compound, space group, system, method, remark, result
trigonal Hf2ZrSeTe5, P3m1, "Y-for-Hf substitution (YHf) (next to 3 Se and 3 Te), dopant: Y, 25%", r2SCAN+D3(BJ), -, D(E) averaged from about 0.4 eV below to about 0.4 eV above E_F 0.254 states/eV per atom
hexagonal LaCo2 intermetallic, P6/mmm, "Lu-for-La substitution (LuLa), on 1 of 8 sublattice sites", r2SCAN, -, D(E) averaged from about 0.4 eV below to about 0.4 eV above E_F 0.685 states/eV per atom; spin polarisation near the Fermi level -22.47 %; total spin magnetic moment of the cell 18.76 Bohr magnetons; highest spin moment of any atom 1.612 Bohr magnetons
monoclinic SrZnInGa2 intermetallic, C2, -, SOGGA11, -, D(E) averaged from about 0.4 eV below to about 0.4 eV above E_F 0.298 states/eV per atom
tetragonal CdSiAs2 (cadmium silicon diarsenide), P-4m2, -, LDA, -, D(E) averaged from about 0.4 eV below to about 0.4 eV above E_F 0.192 states/eV per atom
trigonal titanium tantalum vanadium carbide (TiTa2V3C3), P3m1, "N-for-C substitution (N(C)) (site 2 of 3), dopant: N, 16.7%", r2SCAN, -, D(E) averaged from about 0.4 eV below to about 0.4 eV above E_F 0.500 states/eV per atom
alpha-tin(II) oxide, -, "Tl-for-Sn substitution (TlSn), dopant: Tl, 12.5%", r2SCAN, -, D(E) averaged from about 0.4 eV below to about 0.4 eV above E_F 0.101 states/eV per atom
rhombohedral AgSnBi intermetallic, R-3m, "neutral native Ag interstitial (Ag(i)), calculated in a cell of 24 atoms", optB88-vdW, -, D(E) averaged from about 0.4 eV below to about 0.4 eV above E_F 0.323 states/eV per atom
tetragonal EuZn intermetallic, P4/mmm, "neutral Eu on the Zn site (EuZn), calculated in a cell of 32 atoms", r2SCAN, -, D(E) averaged from about 0.4 eV below to about 0.4 eV above E_F 1.913 states/eV per atom; spin polarisation near the Fermi level 0.63 %; total spin magnetic moment of the cell 7.709 Bohr magnetons; highest spin moment of any atom 7.138 Bohr magnetons
triclinic TaMo3 intermetallic, P-1, "Nb-for-Mo substitution (NbMo) (site 3 of 4), on 1 of 24 sublattice sites", PBEsol, -, D(E) averaged from about 0.4 eV below to about 0.4 eV above E_F 0.501 states/eV per atom
trigonal Pt3CuAl6 intermetallic, P3m1, "neutral interstitial B (B(i)), calculated in a cell of 40 atoms", r2SCAN, -, D(E) averaged from about 0.4 eV below to about 0.4 eV above E_F 0.174 states/eV per atom
tetragonal sodium palladium thallium fluoride (NaPdTl2F6), I4/mmm, -, TM, -, D(E) averaged from about 0.4 eV below to about 0.4 eV above E_F 0.296 states/eV per atom
orthorhombic yttrium manganese germanide (Y3Mn2Ge7), Cmmm, -, r2SCAN, -, D(E) averaged from about 0.4 eV below to about 0.4 eV above E_F 0.535 states/eV per atom
FeNi5P, P4/mmm, "Co substituting for Fe, 1 in 4", PBEsol, -, D(E) averaged from about 0.4 eV below to about 0.4 eV above E_F 0.726 states/eV per atom; spin polarisation near the Fermi level -36.74 %; total spin magnetic moment of the cell 17.21 Bohr magnetons; highest spin moment of any atom 3.062 Bohr magnetons
hexagonal PtAg15 intermetallic, P-6m2, -, r2SCAN, -, D(E) averaged from about 0.4 eV below to about 0.4 eV above E_F 0.286 states/eV per atom
tetragonal Ti2NiPtAl10 intermetallic, I4/mmm, -, HSE06, -, D(E) averaged from about 0.4 eV below to about 0.4 eV above E_F 0.367 states/eV per atom; arithmetic mean of the Voigt and Reuss shear moduli 59.28 GPa; Young's modulus (Voigt–Reuss–Hill average) 153.1 GPa; Γ-point frequency of the computational cell's topmost phonon branch 402.1 1/cm; ΔE_mix vs. P4/mmm TiNiAl5 and P4/mmm TiPtAl5 2.748 meV atom⁻¹; isotropic Poisson ratio (VRH) 0.291
PtNi5Al6, Cmmm, "neutral Ni vacancy (site 2 of 3), 36-atom cell", HSE06, -, D(E) averaged from about 0.4 eV below to about 0.4 eV above E_F 0.298 states/eV per atom
B20 nickel monosilicide, P2_13, "Ga-for-Si substitution (GaSi), dopant: Ga, 25%", r2SCAN, -, D(E) averaged from about 0.4 eV below to about 0.4 eV above E_F 0.294 states/eV per atom
trigonal Ba2Mg6Sn3 intermetallic, P31m, "Cd-for-Mg substitution (CdMg) (7-fold site), on 1 of 18 sublattice sites", PBEsol, -, D(E) averaged from about 0.4 eV below to about 0.4 eV above E_F 0.374 states/eV per atom
SmBiO2Br2, P4mm, -, HLE17, -, D(E) averaged from about 0.4 eV below to about 0.4 eV above E_F 0.895 states/eV per atom; spin polarisation near the Fermi level 73.94 %; highest spin moment of any atom 5.205 Bohr magnetons
TmNi4Au, F-43m, "Ag substituting for Au, 1 in 4", PBEsol, "doubtful: the cells may be in different spin or electronic states, so their differences needn't come from the stated change", D(E) averaged from about 0.4 eV below to about 0.4 eV above E_F 2.062 states/eV per atom; spin polarisation near the Fermi level -56.09 %; total spin magnetic moment of the cell 10.05 Bohr magnetons; highest spin moment of any atom 1.582 Bohr magnetons
WMo4Rh5, P4/mmm, "Pd substituting for Rh (site 3 of 3), 20% Pd", WC, -, D(E) averaged from about 0.4 eV below to about 0.4 eV above E_F 0.701 states/eV per atom
PdAu3Cu2In3, P-62m, "neutral Au-on-In antisite, 27-atom cell", HSE06, -, D(E) averaged from about 0.4 eV below to about 0.4 eV above E_F 0.276 states/eV per atom
tetragonal HfZrIr4Zn2 intermetallic, P4/mmm, "Sc-for-Zr substitution (ScZr), on 1 of 4 sublattice sites", SOGGA, doubtful, D(E) averaged from about 0.4 eV below to about 0.4 eV above E_F 0.180 states/eV per atom
CoSn2, I4/mcm, -, rev-vdW-DF2, -, D(E) averaged from about 0.4 eV below to about 0.4 eV above E_F 0.552 states/eV per atom